Simulation summary

| Compound | Space group | Method | Remark | Result |
|---|---|---|---|---|
| Y2BiSbO6 | R3 | r2SCAN meta-GGA | - | direction-averaged hole mass mh (harmonic mean) 3.135 m_0; mixing enthalpy with respect to R3c YBiO3 and R3c YSbO3 16.16 meV/atom |
| trigonal MgMn2O8 | #164 | r2SCAN+D3(BJ) | doubtful | direction-averaged hole mass mh (harmonic mean) 2.564 m_0 |